The (101) face of InCu2Sc2 [P4/mbm, No. 127] (film thickness 12.3 Å) was studied in HISS, where its work function equals 3.34 eV.

The (10-10) face of La4AsTe3 [R-3m, No. 166] (film thickness 6.4 Å) was studied in SG4, where its work function equals 2.79 eV.

The (11-20) surface of TiTa2NbMo4 [R-3m] (9.0 Å film) was studied in HSE12, where its work function equals 4.73 eV.

The (110) face of Ir4Ti4Zr5 [I4/m, No. 87] (film thickness 14.9 Å) was studied in r²SCAN, where its work function equals 3.44 eV.